## antifluorite Mg2Si, -1% biaxial strain in the (111) plane
N12 results
energy relative to the unstrained cell: 1.919 meV/atom
mean in-plane stress, positive in tension: -1.566 GPa

## LaAuInGa2 in C2
r2SCAN+SOC results
density of states within about 0.4 eV of the Fermi level: 0.293 states/eV per atom

## Sn2MnTe4 in #12
HISS results
remark: doubtful: it relaxed to a cell whose proportions differ from the given one's by over 8%
volume: 31.1 Å³/atom

## Ca2Ga3Al in Cm
HSE results
volume: 21.6 Å³/atom

## RbYTe2 in R-3m
HSE results
theoretical band gap: 2.06 eV

## NbTi2Mo5 in #139
r²SCAN results
resistivity from phonons at 300 K (in the basal plane): 11.64 μΩ cm
resistivity from phonons at 300 K (along c): 11.26 μΩ cm
electron-phonon coupling constant λ: 0.604
electrons' mean free path at 300 K: 5.713 nm

## AgInSe in #63
HSE results
theoretical band gap: 0.00 eV

## NbMoS4 in Amm2
GFN1-xTB (tight binding) results
remark: doubtful: it relaxed to a cell whose proportions differ from the given one's by over 8%
volume: 16.7 Å³/atom

## Li2Ca2SbBi in #187
PBE0 results
volume: 25.3 Å³/atom

## Ga2PAs in #156, +3.38% shear strain between [11-20] and [1-100]
GFN1-xTB (tight binding) results
lowest optical phonon at the zone centre (negative if imaginary): 35.73 cm⁻¹

## Sn2GeSi in #5, +2.4% uniaxial strain along [100]
r²SCAN results
remark: without LO-TO splitting
highest zone-center phonon: 420 cm-1

## HgAg2SiS4 in I-42m
r²SCAN results
formation energy: -0.42 eV/atom

## Zn3S2Se in #160, +4.5% biaxial strain in the (0001) plane
DSH results
theoretical smallest direct gap: 3.053 eV

## Sn7Se5Te2 in #166, +6.75% shear strain between [11-20] and [0001]
r²SCAN results
energy relative to the unstrained cell: 18.88 meV/atom
shear stress: 3.119 GPa

## ZnSc4As4S in #160
r²SCAN results
theoretical band gap: 1.57 eV

## FeSi-type ReSi
HSE12s results
remark: without LO-TO splitting
highest zone-center phonon: 458 cm-1